Computed values

Within LDA, Os6AlSi (P4/mmm) is found to have a density of states N(E) averaged over approximately E_F ± 0.2 eV of 1.421 states/eV per atom.
Within rev-vdW-DF2, trigonal Hf2ZrSe4Te2 (No. 156) is found to have a density of states N(E) averaged over approximately E_F ± 0.2 eV of 0.232 states/eV per atom.
Within r2SCAN, tetragonal ZrTaNb (No. 107) is found to have a density of states N(E) averaged over approximately E_F ± 0.2 eV of 1.261 states/eV per atom, an average Fermi velocity of 3.710 10⁵ m/s, a ħω_p (directional average) of 5.424 eV, an ab-plane unscreened plasma frequency of 5.897 eV, a Drude plasma frequency for light polarized along c of 4.324 eV and an orientationally averaged ρλ figure of merit of 7.460 10⁻¹⁶ Ω m².
TaSnSe2 (P-6m2) (-2.25% uniaxial strain along [1-100], other dimensions held) was studied in r2SCAN, where its density of states N(E) averaged over approximately E_F ± 0.2 eV equals 0.377 states/eV per atom, its average Fermi velocity equals 5.531 10⁵ m/s, its strain energy equals 5.200 meV per atom and its σ_uniaxial (tensile > 0) equals -3.304 GPa.
tetragonal InGa2AsBi2 (No. 119) (lattice parameters set to InGa2AsSb2 values) was studied in r2SCAN, where its density of states N(E) averaged over approximately E_F ± 0.2 eV equals 0.042 states/eV per atom.
tetragonal CaMg2Pd3 (No. 123) was studied in PBEsol (remark: doubtful), where its density of states N(E) averaged over approximately E_F ± 0.2 eV equals 0.367 states/eV per atom.
tetragonal SbSeO (No. 139) (lattice parameters set to SbSO values) was studied in mBEEF, where its density of states N(E) averaged over approximately E_F ± 0.2 eV equals 0.075 states/eV per atom.
orthorhombic CoPdNi4 (No. 65) (biaxial ε_∥ = +2.25%, (001) plane) was studied in WC, where its density of states N(E) averaged over approximately E_F ± 0.2 eV equals 1.448 states/eV per atom, its spin polarisation in the vicinity of the Fermi level equals -78.88 % and its maximum atom-resolved spin moment equals 1.887 μ_B.